DFT results

crystal & space group & system & method & cleavage energy [J/m²] \\
\hline
monoclinic WMoSTe3 & Cm, #8 & nanosheet, 2-layer slab & PBE+D3(BJ) & 0.60 \\
monoclinic VSnS4 & P2/m, #10 & nanosheet, layer number N = 1 & PBE+D3(BJ) & 0.45 \\